Calculated properties

Within r²SCAN, rhombohedral Al₄CoIr₂ (space group R-3m, rhombohedral) is found to have a density of electronic states g(E) within roughly 0.2 eV on either side of the Fermi level of 0.517 states/eV per atom.
The (100) face of tetragonal Ag₄BaSb₂ (space group P4₂/mnm, tetragonal) (thickness t = 4.2 Å) was studied in r2SCAN+SOC, where its density of electronic states g(E) within roughly 0.2 eV on either side of the Fermi level equals 0.251 states/eV per atom.
The (10-10) face of hexagonal NiPo (space group P6₃/mmc, hexagonal) (thickness t = 14.4 Å) was studied in HSE06, where its density of electronic states g(E) within roughly 0.2 eV on either side of the Fermi level equals 0.402 states/eV per atom.
rhombohedral Pd₂PtTe₆ (space group R-3, rhombohedral) was studied in HISS, where its density of electronic states g(E) within roughly 0.2 eV on either side of the Fermi level equals 0.397 states/eV per atom.